First-principles data

r2SCAN meta-GGA run on ScZr2Au6 (No. 12) finished: σ_abs/V for a small spherical nanoparticle in water at λ = 400–700 nm = 14 μm²/μm³, σ_abs/V for a small spherical nanoparticle in water at λ = 700–1350 nm = 5.7 μm²/μm³
r2SCAN meta-GGA run on Co7P4 (No. 187) finished: largest on-site spin moment (sphere-integrated) = 1.82 μB